ordered Ge0.5Si0.5O2 (I-4) was studied in HSE06 (on a learned potential's structures, which DFT didn't relax again where its forces were small, with any size correction from that potential's own relaxations, and in HSE06's lattice), where its HSE06 migration barrier of interstitial Cu along the lowest-energy path equals 0.195 eV.
SrZn4O5 (P3m1) was studied in DFT (r2SCAN), where its magnetic moment equals 0.00 μ_B/atom.
ordered Hf0.75Zr0.25N (P63/mmc) was studied in DFT (r2SCAN), where its shear modulus equals 174 GPa and its Young's modulus (Y) equals 430 GPa.
1T-zirconium(IV) selenide (P-3m1) was studied in r2SCAN+D4, where its incompressibility equals 30 GPa.
AcNiAl (P213) was studied in DFT (r2SCAN), where its magnetic moment equals 0.00 μ_B/atom.
A (010)-oriented surface of VMnB3 (Cmcm) was studied in DFT (r2SCAN), where its workfunction equals 3.53 eV.
LiAc2Ge3 (Fmmm) was studied in r2SCAN+rVV10, where its V/N equals 24.9 Å3/atom.
The (116) surface of BePbP2 (I-42d) was studied in DFT (r2SCAN) (remark: may be polar), where its surface energy equals 0.72 J m⁻².
CoGa2 (P4/mmm) was studied in DFT (r2SCAN), where its mass per unit volume equals 7.52 g/cm³, its energy above the lowest-energy combination of other phases equals -16 meV/atom, its cohesive energy Ec equals 3.67 eV atom⁻¹ and its DOS at the Fermi level equals 0.52 per eV per atom.
Within DFT (r2SCAN), a (11-20)-oriented surface of Ti2Rh3Cu (P-3m1) is found to have a surface energy of 2.21 J m⁻².
Within DFT (r2SCAN), a (010)-oriented surface of beta-tungsten monoboride is found to have a workfunction of 4.56 eV.
Within hybrid DFT (HSE06), LuBi3O6 (R-3) is found to have a computed direct band gap of 3.58 eV.
Within DFT (r2SCAN), a neutral N vacancy in NaSr5Ge5N2 (Pmmn) is found to have a total magnetic moment change ΔM upon vacancy formation of 0.00 Bohr magnetons.
Y7MoNi8Bi8 (F-43m) was studied in DFT (r2SCAN), where its incompressibility equals 86 GPa.
M'-type lutetium orthotantalate (ion: Cu, by: interstitial, directions: 1) was studied in a search for hops corrected in HSE06 (with a learned potential, which alone relaxed some or all structures), where its HSE06 migration barrier of interstitial Cu along the lowest-energy path equals 0.753 eV.
A (103)-oriented surface of ScZr2N2 (Immm) was studied in DFT (r2SCAN), where its workfunction equals 2.90 eV.
GaRuO4 (P21/c) was studied in hybrid DFT (HSE06), where its computed direct band gap equals 1.79 eV.
A (101)-oriented surface of Ho2Rh3Si5 (Ibam) was studied in DFT (r2SCAN), where its surface energy equals 1.43 J m⁻².
Within DFT (r2SCAN), the (221) surface of Nb6OsPt (Pm-3) is found to have a surface energy of 2.85 J m⁻².
Within DFT (r2SCAN), a (001)-oriented surface of UNiGa5 (P4/mmm) is found to have a surface energy of 1.45 J m⁻².
Within DFT (r2SCAN), a neutral Al vacancy in UPd5Al2 (I4/mmm) is found to have a total magnetic moment change ΔM upon vacancy formation of -0.49 Bohr magnetons.
Within hybrid DFT (HSE06), Sr7CoTi6Ir2O24 (P1) is found to have an E_f of -2.76 eV atom⁻¹.
Hf2CAs (P63/mmc) was studied in DFT (r2SCAN), where its shear modulus equals 120 GPa and its Young's modulus (Y) equals 295 GPa.
A (10-2)-oriented surface of InNb3O9 (P21) was studied in DFT (r2SCAN), where its IP equals 7.29 eV.